[PBEsol on HSE06 geometries] wurtzite ZnO [P63mc], As on Zn's site, charge +2, spin 1/2, about C3v symmetry, nucleus: Zn with 4 O at 1.93 to 2.09 Å, 3.33 Å from the atom with the most spin, mean of 6 alike (remark: this charge is never the stable one): zinc-67 nuclear quadrupole coupling constant (NQCC) = 23.8 MHz, integrated spin magnetization in the atom's Voronoi volume = 0.009 electrons